First-principles data

PBEsol run on Sc-P co-doped Pbcn HfO2 (3.12 cat.% Sc, 3.12 cat.% P), relaxed lattice parameters and positions (zero stress), one Hf30ScPO64 SQS, no configurational averaging (remark: not checked against measurements) finished: energy relative to the polar Pca21 phase = 55.8 meV per formula unit
r2SCAN+rVV10 run on antipolar orthorhombic (Pbca) Hf0.5Zr0.5O2 with Sr on 3.12% of the cation sites and Ta on 6.25% of the cation sites, stress-free, one quasi-random Zr15Hf14Ta2SrO64 cell (remark: not checked against measurements) finished: energy relative to the polar Pca21 phase = -17.8 meV per formula unit
r2SCAN run on monoclinic (P21/c) Hf0.75Zr0.25O2 with uncompensated vacancies on 6.25% of the O sites, stress-free, one quasi-random Hf24Zr8O60 cell (remark: not checked against measurements) finished: energy relative to the polar Pca21 phase = -42.0 meV per formula unit
HSE06 on r2SCAN+rVV10 geometries run on orthorhombic antipolar Hf0.5Zr0.5O2 (space group No. 61, Pbca) containing yttrium on 12.5% and tungsten on 6.25% of its cation sites, relaxed lattice parameters and positions (zero stress), one Hf13Zr13Y4W2O64 SQS, no configurational averaging (remark: not checked against measurements) finished: energy relative to the polar Pca21 phase = 1.2 meV per formula unit
r2SCAN+rVV10 run on Tb-doped m-ZrO2 (P21/c), 12.5 cat% Tb, with 3.12% compensating O vacancies, relaxed lattice parameters and positions (zero stress), one Zr28Tb4O62 SQS, no configurational averaging (remark: not checked against measurements; a more distorted form of the stress-free polar phase is lower) finished: energy relative to the polar Pca21 phase = -26.4 meV per formula unit
HSE06 on r2SCAN+rVV10 geometries run on orthorhombic antipolar ZrO2 (space group No. 61, Pbca) containing lanthanum on 12.5% and tungsten on 6.25% of its cation sites, relaxed lattice parameters and positions (zero stress), one Zr26La4W2O64 SQS, no configurational averaging (remark: not checked against measurements) finished: energy relative to the polar Pca21 phase = 9.4 meV per formula unit
LDA run on HfO2 in the tetragonal P42/nmc phase with 9.38% aluminum and 9.38% vanadium substitution on the cation sublattice, relaxed lattice parameters and positions (zero stress), one Hf26Al3V3O64 SQS, no configurational averaging (remark: the same calculation in r2SCAN+rVV10 missed its lab check; the tetragonal cell is distorted, and is tetragonal only on average) finished: energy relative to the polar Pca21 phase = -31.3 meV per formula unit
PBEsol run on Tb-doped m-Hf0.5Zr0.5O2 (P21/c), 18.8 cat% Tb, with 4.69% compensating O vacancies, relaxed lattice parameters and positions (zero stress), one Hf13Zr13Tb6O61 SQS, no configurational averaging (remark: not checked against measurements; the polar phase is strongly distorted; a more distorted form of the stress-free polar phase is lower) finished: energy relative to the polar Pca21 phase = -21.2 meV per formula unit
PBEsol run on antipolar orthorhombic (Pbca) HfO2 with Sr on 6.25% of the cation sites and compensating vacancies on 3.12% of the O sites, with the dopants filling adjacent cation planes in turn, normal to the polar phase's c axis, stress-free, Hf30Sr2O62 cell (remark: not checked against measurements) finished: energy relative to the polar Pca21 phase = -8.2 meV per formula unit
LDA run on ZrO2:Ba,W (6.25 and 6.25 cat%, respectively) in the monoclinic P21/c phase, relaxed lattice parameters and positions (zero stress), one Zr28Ba2W2O64 SQS, no configurational averaging (remark: not checked against measurements) finished: energy relative to the polar Pca21 phase = -11.8 meV per formula unit